First-principles data

| crystal | symmetry | system | method | remark | result |
|---|---|---|---|---|---|
| a-CaMgSi₂O₆ | - | reaction Ca-O + NH3 → Ca-NH2 + H-O of one molecule with one Ca-O bond, one representative 2.44 Å Ca–O bond, attacked Ca bonded to 5 O, leaving O bonded to 1 Si, 1 Mg and 2 Ca at 90°, 95° and 123° to the bond | r2SCAN+rVV10 | a learned potential made the glass; other bonds change too; a higher saddle may lie on the way | zero-point correction to the transition-state energy (relative to the free gas and the empty glass) 0.01 eV |
| Y/V co-substituted Pca2₁ ZrO₂ (Y on 9.38% of cation sites, V on 9.38% of cation sites) | - | zero stress, one Zr₂₆Y₃V₃O₆₄ SQS supercell, coherent switching path through the t-phase | r²SCAN | not checked against measurements; the polar phase is strongly distorted | switching barrier 21.0 meV per formula unit; energy of the reversed state relative to the start, with the dopants left in place 9.8 meV per formula unit; spontaneous polarization (half the charge switched along c) 33.8 μC/cm² |
| S adatom on Ta(110) | - | - | r2SCAN+rVV10 | - | distance to the nearest Ta atom (at the easiest hop's saddle) 2.39 Å; height above the clean surface's outermost atom (at the easiest hop's saddle) 1.81 Å; Bader charge (at the easiest hop's saddle) -1.03 e; magnitude of its Hirshfeld spin moment (at the easiest hop's saddle) 0.00 μB |
| Pt₂Si | I4/mmm | free-standing (112) nanofilm (thickness 0.81 nm), 4-layer slab at 300 K, current in the [111̄] direction | PBEsol + non-self-consistent spin-orbit coupling on rescaled r2SCAN geometries | not checked against measurements | ballistic conductance per width (Fermi level shifted by -0.2 eV) 7.76 G₀/nm; ballistic conductance per width (Fermi level shifted by -0.1 eV) 8.66 G₀/nm; ballistic conductance per width (Fermi level shifted by +0.1 eV) 7.08 G₀/nm; ballistic conductance per width (Fermi level shifted by +0.2 eV) 6.77 G₀/nm |
| α-quartz SiO2(0001) with 9.7 geminal silanols per nm² | - | etch step (*O)SiF3 + HF(g) + HF(g) → *OH + HF(g) + SiF4(g) (HF breaking the last Si-O back bond, with a second HF as the proton's relay; once the site has reacted with 1 HF), 1.44 nm² cell | RPBE//r2SCAN+rVV10 | not checked against measurements; other bonds change too | reaction energy (from the separated reactants to the separated products) -1.08 eV; reaction energy (from the separated reactants to the adsorbed products, before desorption) -0.05 eV; desorption energy of both gaseous products -1.03 eV |
| intermediate species in the gas-phase formation of MoO(SiClF₂)Cl₂ from MoOCl₃ and SiF₂ via insertion | - | doublet, both the original and the newly formed bonds present | r2SCAN-D4//ωB97X-D3(BJ) | not checked against measurements | enthalpy at 298 K relative to the separated reactants -123.1 kJ/mol |
| Si-doped polar orthorhombic Hf₀.₇₅Zr₀.₂₅O₂ (Pca2₁) with Si on 6.25% of cation sites | - | zero stress, one Hf₂₃Zr₇Si₂O₆₄ special quasirandom structure (SQS) | r2SCAN+rVV10 | not checked against measurements | mean optical permittivity 4.71 |
| Ge-doped AlAs (F-43m, 6.8×10²⁰ cm⁻³, 3.12% of As sites substituted) | - | periodic dopants in charge state q = 0, undoped lattice parameters from r2SCAN, w/o SOC | HSE06 on r2SCAN geometries | not checked against measurements | dopant scattering potential for holes (rms matrix element times cell volume, between states 0.55 Å⁻¹ apart and 0.17 eV from the band edge) 120 eV Å³ |
| CH₃CH₂O on C₆H₆-precovered Mo(110) (1.7 C₆H₆/nm²) | - | surface cell area 1.75 nm² | r2SCAN+rVV10//rev-vdW-DF2 | the same calculation in rev-vdW-DF2 missed its lab check on clean surfaces | formation energy (against CH4(g), H2O(g) and H2(g)) -0.01 eV |
| O vacancy near the interface of SiO₂ with the polar basal-plane faces of 4H-SiC, model 4 | - | 3.3 Å into the amorphous SiO2 from interface 1, the Si face, (0001), of 4H-SiC against SiO2, total charge 0, reaction: Si-Si + a free H atom → Si• + H-Si, or a bridge of H | r²SCAN | one path at one site in one model; may include a change elsewhere in the stack; a doubtful saddle; no saddle lies above both ends; not checked against measurements | forward barrier 0.00 eV; reverse barrier 2.21 eV |
| otherwise H-terminated Ge(001)-(2×1) | - | reaction SnCl2(g) → SnCl2* (addition to dangling bonds; the Sn atom bridges the two sites) at the two atoms of one dimer (bare Ge and bare Ge), 2.56 nm² surface cell | transition-state theory on RPBE//r2SCAN+rVV10 | r2SCAN+rVV10 missed its lab check on barriers; a barrierless path may exist; a lower path may exist | log10 of the rate constant of crossing the barrier in s⁻¹ (from the adsorbed state, 300 °C) 6.5; log10 of the rate constant of crossing the barrier in s⁻¹ (from the adsorbed state, 400 °C) 7.5; log10 of the rate constant of crossing the barrier in s⁻¹ (from the adsorbed state, 500 °C) 8.2 |
| near-interface V_O, monoclinic ZrO₂(001) on amorphous SiO₂ | - | z = 3.5 Å into a-SiO₂ (z = 0 at interface 2), bonding neighbors: 2 Si | HSE06 | one site in one model; a metastable level; this method missed its lab check | transition level above valence band of monoclinic ZrO2 (+1/0) 1.13 eV; transition level below conduction band of monoclinic ZrO2 (+1/0) 4.08 eV; transition level above valence band of amorphous SiO2 (+1/0) 1.74 eV; transition level below conduction band of amorphous SiO2 (+1/0) 5.73 eV |